First-principles data

wurtzite GaN (space group P63mc), Mo on Ga's site, charge +2, spin 1/2, about Cs symmetry, nucleus: Ga with 4 N at 1.93 to 2.03 Å, 3.26 Å from the atom with the most spin, mean of 2 alike; HSE06 (remark: the isotropic part lacks core polarization); gallium-69 hyperfine parameter along the principal axis of weakest coupling 48.5 MHz; middle principal value of A(⁶⁹Ga) by magnitude 49.2 MHz; ⁶⁹Ga A-tensor eigenvalue of largest magnitude 62.9 MHz
beta-Ga2O3 (space group C2/m), Be on Ga's site next to a vacancy of O, charge 0, spin 1/2, on the Ga site with 4 O at a mean 1.84 Å and the O site with 3 Ga at a mean 1.91 Å, about Cs symmetry, nucleus: Ga with 6 O at 1.93 to 2.12 Å, 3.08 Å from the atom with the most spin, mean of 2 alike; HSE06 (remark: this charge is never the stable one; the isotropic part lacks core polarization); gallium-69 hyperfine parameter along the principal axis of weakest coupling 43.3 MHz; middle principal value of A(⁶⁹Ga) by magnitude 43.5 MHz; ⁶⁹Ga A-tensor eigenvalue of largest magnitude 45.5 MHz